First-principles data

PET-OMat-S (machine-learned potential) run on YAgSe2 (P212121) finished: volume = 25.1 Å³/atom
DFT-r2SCAN run on orthorhombic CsLiCu₂Br₄ (I222), -0.5% uniaxial deformation along [100] finished: longest distance from Li to its first shell of neighbours = 2.550 Å, mean transverse strain = 0.197 %
EAM (force field) run on Pd2AuCu3 (P4/mmm) (remark: without LO-TO splitting) finished: highest zone-center phonon = 208 cm-1
DFT-r2SCAN run on rhombohedral Ca₂LaTaO₆ (R-3), under biaxial strain of -1.6% in the (0001) plane finished: static dielectric constant = 28.2 [measured: unstrained Ca2LaTaO6 (P21/c): static permittivity = 23 (ceramic, at microwave frequency)]
DFT-PBEsol run on Lu3AlN (Pm-3m) finished: Poisson's ratio (Hill average) = 0.196, longitudinal speed of sound in a polycrystal = 4.681 km/s, transverse speed of sound in a polycrystal = 2.879 km/s, elastic Debye temperature = 352.9 K
G0W0+BSE run on trigonal InCdGaF₆ (P312), under biaxial strain of +3.6% in the (0001) plane, other dimensions fixed finished: binding energy of the lowest direct exciton = 0.946 eV, energy of the lowest bright exciton = 5.539 eV, refractive index at 589 nm with excitons = 1.574
DFT-HSE06 run on cubic LiTiRuAs (F-43m) finished: calculated smallest direct gap = 2.062 eV
N12 run on cubic VFeCoGa (F-43m) finished: volume = 11.4 Å³/atom
DFT (LDA) run on trigonal SrCu₂F₆ (P-31m) (remark: doubtful: it includes the strain energy of another functional's geometry) finished: formation energy = -2.44 eV/atom
DFT-HSE06 run on monoclinic Cd₄Se₂STe (Pm) finished: calculated band gap = 1.15 eV
r2SCAN+SOC run on tetragonal YPt₃P (P4mm) finished: calculated band gap = 0.00 eV
DFT-r2SCAN run on hexagonal BaRh₃B₂ (P6/mmm) finished: lattice constant a = 5.741 Å, lattice constant c = 2.960 Å, density = 9.192 g/cm³, mean distance to the nearest neighbour = 2.345 Å
WC run on tetragonal Li₂AlBS₄ (I-4) finished: volume = 17.4 Å³/atom
DFT-HSE06 run on rhombohedral Ag₃AuTeSe (R3), under biaxial strain of +0.8% in the (0001) plane finished: volume = 24.7 Å³/atom
BEEF-vdW run on WMoPt2Al4 (Pmmm) finished: formation energy = -0.36 eV/atom
HSE12 run on trigonal LiIrS₂ (P-3m1) finished: calculated smallest direct gap = 2.762 eV
DFT-r2SCAN run on orthorhombic BaSrAl₄S₄Se₄ (C222), at a pressure of 4 GPa finished: lattice constant a = 5.986 Å, lattice constant b = 10.59 Å, lattice constant c = 10.67 Å, density = 3.813 g/cm³, mean distance to the nearest neighbour = 2.398 Å, shortest distance from Ba to its first shell of neighbours = 3.180 Å
vdW-DF2 run on tetragonal Sr₈BaLaZn₂ (I4/mmm) finished: formation energy = -0.08 eV/atom
rVV10 run on tetragonal VFe₄ (I4/mmm) (remark: doubtful) finished: calculated band gap = 0.00 eV
DD-r2SCANH run on WN2 (Fd-3m), +1.2% biaxial strain in the (001) plane finished: calculated band gap = 1.25 eV
DFT-HSE06 run on tetragonal Pt₂CuAl₄ (P4/mmm) finished: density of states within about 0.2 eV of the Fermi level = 0.276 states/eV per atom
r2SCAN+rVV10 run on Sn2STe (Pmn21) finished: lowest optical phonon at the zone centre (negative if imaginary) = 31.77 cm⁻¹
DFT-HSE06 run on CsRbCaCl4 (I4mm) finished: calculated smallest direct gap = 6.425 eV
sX-LDA run on monoclinic Mg₄ZnHgO₆ (C2/m) (remark: doubtful: it includes the strain energy of another functional's geometry) finished: energy of mixing from Mg5HgO6 and Zn5HgO6 in the C2/m structure = -0.148 meV/atom
HSE12s run on monoclinic NSe (C2/c), at a pressure of 1 GPa finished: calculated smallest direct gap = 2.652 eV
DFT-PBEsol run on tetragonal InSc₂Zr (P4/mmm) finished: density of states within about 0.2 eV of the Fermi level = 0.964 states/eV per atom, mean Fermi velocity = 2.802 10⁵ m/s, shear modulus (Hill average) = 44.60 GPa, Young's modulus (Hill average) = 112.1 GPa, elastic constant C11 = 133.4 GPa, elastic constant C12 = 30.44 GPa
DFT-PBEsol run on PtPdSi (P4/nmm) finished: calculated band gap = 0.00 eV
evGW0@r2SCAN run on α-BeO, -1% uniaxial deformation along [1-100] finished: calculated smallest direct gap = 11.25 eV [measured: unstrained BeO (P63mc): band gap = 10.6 eV]
SevenNet-0 (machine-learned potential) run on La3PbO2 (Fmmm) finished: highest zone-centre vibration of the computed cell = 341.3 cm⁻¹
DFT-PBEsol run on CsRb2CeCl6 (R3) finished: formation energy = -2.13 eV/atom
DFT (LDA) run on tetragonal WPd₂In (P4/mmm) (remark: doubtful) finished: mean Fermi velocity = 4.683 10⁵ m/s
DFT-r2SCAN run on tetragonal Ge₂SiC (P-4m2), at a pressure of 12 GPa finished: change in volume = -8.338 %